Formula; System; Theory; Remark; Binding energy Eb of the hafnium 4f7/2 level with respect to the vacuum level of the surface without adsorbates (calibrated to one measured line) [eV]
fluorinated (-111) facet of m-HfO2 (θ_F = 18.3 nm⁻²); "surface Hf atom (bonded to 4 O and 4 F; 2.4 Å below the adsorbate-free surface's top heavy atom) beside reacted AlMe3 (split into CH3Al (on F) and C2H6 (with no bond to the surface)), adsorption density 0.76 nm⁻²"; HSE06 ΔSCF on r2SCAN+rVV10 geometries; "its lab check passed, but had no case like this; the surface is metastable, as it has a lower form; its calibration, in a metal, may not carry over; other products may be lower; less sure, as electrons probably drifted into a level that the hole pulls down; less sure for a transition metal in a compound"; 22.88
am-SiO2 with a surface OH concentration of 4.1 per nm²; "Hf atom (in ClHf; bonded to Cl, and to 3 O of the surface) of the adsorbed product of the step O-H* + (O)2HfCl2* → (O)3HfCl* + HCl (earlier: HfCl4 binds at O-H and loses Cl as HCl, then the grafted group loses Cl as HCl to another O-H), adsorption density 0.69 nm⁻²"; r2SCAN ΔSCF on r2SCAN+rVV10 geometries; "its lab check passed, but had no case like this; one small patch, and a learned potential made the glass; the surface is metastable, as it has a lower form; its calibration, in a metal, may not carry over; the product may have lower forms; less sure for a transition metal in a compound"; 23.24